First-principles data

With r2SCAN, we obtain for AlGa2Hf6 (P-62m) a mean atoms-in-molecules (AIM) charge on Hf of 0.84 e, a mean atoms-in-molecules (AIM) charge on Ga of -1.71 e and a mean atoms-in-molecules (AIM) charge on Al of -1.62 e.
With r2SCAN, we obtain for GeNaS7Sm3 (P6_3) a n(Sm 5d) per atom summed over filled states of 1.8, a n(Ge 4s) per atom summed over filled states of 1.2, a mean energy of the filled germanium 4s states measured from the valence band edge of -9.92 eV, a n(Ge 4p) per atom summed over filled states of 2.1, a n(S 3p) per atom summed over filled states of 4.7 and a mean energy of the filled sulfur 3p states measured from the valence band edge of -1.99 eV.